First-principles data

NbPdGe (space group I4/mmm) was studied in MACE-MPA-0 (machine-learned potential), where its lowest optical phonon at the zone centre (negative if imaginary) equals 71.83 cm⁻¹.